Computed values

The (B$_\text{Si}$–Al$_\text{Si}$) defect complex in 4H-SiC [P6$_{3}$mc] (4H polytype, charge -1, spin 1/2, on the hexagonal site of Si and the quasi-cubic site of Si, about Cs symmetry, nucleus: C with 1 B at 1.60 Å, 2 Si at 1.86 to 1.87 Å and 1 Al at 2.02 Å, 3.19 Å from the atom with the most spin) was studied in HSE06 hybrid DFT, where its isotropic HFCC for ¹³C equals 14.6 MHz, its dipolar part of the ¹³C hyperfine interaction, (A∥ − A$_{iso}$)/2 equals 5.90 MHz, its spin-up minus spin-down electron count in the atom's Voronoi cell equals 0.057 electrons, its l = 0 projected spin population in the atom's PAW sphere equals 0.003 electrons and its l = 1 component of the spin population in the atom's PAW sphere equals 0.033 electrons.
Within HSE06 hybrid DFT, the (V$_\text{C}$–Ge$_\text{C}$) defect complex in cubic diamond (C) (charge -1, spin 1/2, about C2h symmetry, nucleus: C with 4 C at 1.54 to 1.56 Å, 2.46 Å from the atom with the most spin, mean of 4 alike) is found to have an isotropic HFCC for ¹³C of 8.63 MHz, a dipolar part of the ¹³C hyperfine interaction, (A∥ − A$_{iso}$)/2 of 1.69 MHz, a spin-up minus spin-down electron count in the atom's Voronoi cell of 0.012 electrons, a l = 0 projected spin population in the atom's PAW sphere of 0.001 electrons and a l = 1 component of the spin population in the atom's PAW sphere of 0.008 electrons.